At the Boltzmann equation in PET-OMat, on a structure that the potential relaxed and DFT didn't level, caesium uranate (I4/mmm) (temperature: 300) shows an off-diagonal share of the lattice thermal conductivity at 300 K in an MLIP-based BTE calculation of 6 %, a MLIP-BTE ratio of four-phonon to total scattering for heat-conducting modes at T = 300 K of 12 % and a MLIP-BTE mean free path Λ50 at 50% thermal conductivity accumulation at 300 K of 10.2 nm.
According to Boltzmann equation in PET-MAD, on a structure that the potential relaxed and DFT didn't, BeGeO4Pb (Pnma) (temperature: 300) has an off-diagonal share of the lattice thermal conductivity at 300 K in an MLIP-based BTE calculation of 9 %, a MLIP-BTE ratio of four-phonon to total scattering for heat-conducting modes at T = 300 K of 5 % and a MLIP-BTE mean free path Λ50 at 50% thermal conductivity accumulation at 300 K of 15.0 nm.
At the Boltzmann equation in PET-MAD, on a structure that the potential relaxed and DFT didn't level, monoclinic cobalt diarsenide (temperature: 300) shows an off-diagonal share of the lattice thermal conductivity at 300 K in an MLIP-based BTE calculation of 1 %, a MLIP-BTE ratio of four-phonon to total scattering for heat-conducting modes at T = 300 K of 5 % and a MLIP-BTE mean free path Λ50 at 50% thermal conductivity accumulation at 300 K of 66.3 nm.
According to Boltzmann equation in PET-MAD, on a structure that the potential relaxed and DFT didn't, ScIn2Ga3O9 (P63cm) (temperature: 300) has an off-diagonal share of the lattice thermal conductivity at 300 K in an MLIP-based BTE calculation of 5 %, a MLIP-BTE ratio of four-phonon to total scattering for heat-conducting modes at T = 300 K of 4 % and a MLIP-BTE mean free path Λ50 at 50% thermal conductivity accumulation at 300 K of 64.4 nm.
At the Boltzmann equation in PET-MAD, on a structure that the potential relaxed and DFT didn't level, OsPS (P21/c) (temperature: 300) shows an off-diagonal share of the lattice thermal conductivity at 300 K in an MLIP-based BTE calculation of 0.0 %, a MLIP-BTE ratio of four-phonon to total scattering for heat-conducting modes at T = 300 K of 2 % and a MLIP-BTE mean free path Λ50 at 50% thermal conductivity accumulation at 300 K of 156.9 nm.
At the Boltzmann equation in PET-OMat, on a structure that the potential relaxed and DFT didn't level, CeLiOP (P4/nmm) (temperature: 300) shows an off-diagonal share of the lattice thermal conductivity at 300 K in an MLIP-based BTE calculation of 3 %, a MLIP-BTE ratio of four-phonon to total scattering for heat-conducting modes at T = 300 K of 5 % and a MLIP-BTE mean free path Λ50 at 50% thermal conductivity accumulation at 300 K of 17.0 nm.
At the Boltzmann equation in PET-OMat, on a structure that the potential relaxed and DFT didn't level, Ag3CsDy2S5 (Cmcm) (temperature: 300) shows an off-diagonal share of the lattice thermal conductivity at 300 K in an MLIP-based BTE calculation of 21 %, a MLIP-BTE ratio of four-phonon to total scattering for heat-conducting modes at T = 300 K of 15 % and a MLIP-BTE mean free path Λ50 at 50% thermal conductivity accumulation at 300 K of 22.1 nm.
At the Boltzmann equation in PET-MAD, on a structure that the potential relaxed and DFT didn't level, xenotime-type lutetium(III) phosphate (temperature: 300) shows an off-diagonal share of the lattice thermal conductivity at 300 K in an MLIP-based BTE calculation of 2 %, a MLIP-BTE ratio of four-phonon to total scattering for heat-conducting modes at T = 300 K of 6 % and a MLIP-BTE mean free path Λ50 at 50% thermal conductivity accumulation at 300 K of 72.5 nm.
According to Boltzmann equation in PET-OMat, on a structure that the potential relaxed and DFT didn't, AsFeTa (F-43m) (temperature: 300) has an off-diagonal share of the lattice thermal conductivity at 300 K in an MLIP-based BTE calculation of 0.0 %, a MLIP-BTE ratio of four-phonon to total scattering for heat-conducting modes at T = 300 K of 3 % and a MLIP-BTE mean free path Λ50 at 50% thermal conductivity accumulation at 300 K of 75.4 nm.
According to Boltzmann equation in PET-MAD, on a structure that the potential relaxed and DFT didn't, LiThBiO (P4/nmm) (temperature: 300) has an off-diagonal share of the lattice thermal conductivity at 300 K in an MLIP-based BTE calculation of 3 %, a MLIP-BTE ratio of four-phonon to total scattering for heat-conducting modes at T = 300 K of 7 % and a MLIP-BTE mean free path Λ50 at 50% thermal conductivity accumulation at 300 K of 22.1 nm.
At the Boltzmann equation in PET-MAD, on a structure that the potential relaxed and DFT didn't level, CuN2Re (P63/mmc) (temperature: 300) shows an off-diagonal share of the lattice thermal conductivity at 300 K in an MLIP-based BTE calculation of 0.0 %, a MLIP-BTE ratio of four-phonon to total scattering for heat-conducting modes at T = 300 K of 9 % and a MLIP-BTE mean free path Λ50 at 50% thermal conductivity accumulation at 300 K of 200.6 nm.
At the Boltzmann equation in PET-OMAD, on a structure that the potential relaxed and DFT didn't level, KBaRhAs2 (Cmcm) (temperature: 300) shows an off-diagonal share of the lattice thermal conductivity at 300 K in an MLIP-based BTE calculation of 10 %, a MLIP-BTE ratio of four-phonon to total scattering for heat-conducting modes at T = 300 K of 9 % and a MLIP-BTE mean free path Λ50 at 50% thermal conductivity accumulation at 300 K of 12.8 nm.
At the Boltzmann equation in PET-MAD, on a structure that the potential relaxed and DFT didn't level, Hg2MgO6Te (R-3) (temperature: 300) shows an off-diagonal share of the lattice thermal conductivity at 300 K in an MLIP-based BTE calculation of 7 %, a MLIP-BTE ratio of four-phonon to total scattering for heat-conducting modes at T = 300 K of 17 % and a MLIP-BTE mean free path Λ50 at 50% thermal conductivity accumulation at 300 K of 36.1 nm.
According to Boltzmann equation in PET-OMat, on a structure that the potential relaxed and DFT didn't, Li4SmCu2As3 (R3m) (temperature: 300) has an off-diagonal share of the lattice thermal conductivity at 300 K in an MLIP-based BTE calculation of 5 %, a MLIP-BTE ratio of four-phonon to total scattering for heat-conducting modes at T = 300 K of 13 % and a MLIP-BTE mean free path Λ50 at 50% thermal conductivity accumulation at 300 K of 18.0 nm.
At the Boltzmann equation in PET-MAD, on a structure that the potential relaxed and DFT didn't level, CuLa2RbTe4 (Cmcm) (temperature: 300) shows an off-diagonal share of the lattice thermal conductivity at 300 K in an MLIP-based BTE calculation of 13 %, a MLIP-BTE ratio of four-phonon to total scattering for heat-conducting modes at T = 300 K of 15 % and a MLIP-BTE mean free path Λ50 at 50% thermal conductivity accumulation at 300 K of 13.8 nm.
According to Boltzmann equation in PET-MAD, on a structure that the potential relaxed and DFT didn't, La2Mg3P4 (P63/mmc) (temperature: 300) has an off-diagonal share of the lattice thermal conductivity at 300 K in an MLIP-based BTE calculation of 4 %, a MLIP-BTE ratio of four-phonon to total scattering for heat-conducting modes at T = 300 K of 6 % and a MLIP-BTE mean free path Λ50 at 50% thermal conductivity accumulation at 300 K of 22.4 nm.